crystal  space group  system  method  remark  result
monoclinic Al7 Ga1 N8  Cm, No. 8  point defect Ca_Ga, ordered alloy  DD-RSH-CAM  -  minimum Ca–N interatomic distance in charge state +2 2.14 Å; displacement of Ca from the lattice site in charge state +2 0.13 Å; minimum Ca–N interatomic distance in charge state +1 2.17 Å; displacement of Ca from the lattice site in charge state +1 0.14 Å; minimum Ca–N interatomic distance in charge state 0 2.17 Å; displacement of Ca from the lattice site in charge state 0 0.12 Å
monoclinic Al7 N8 Sc1  Cm, No. 8  point defect Ca_Al, ordered compound, not a random alloy, Wyckoff site 2a, 4 × N at d_avg = 1.91 Å  DD-RSH-CAM  this charge state isn't settled  minimum Ca–N interatomic distance in charge state -1 2.19 Å; displacement of Ca from the lattice site in charge state -1 0.03 Å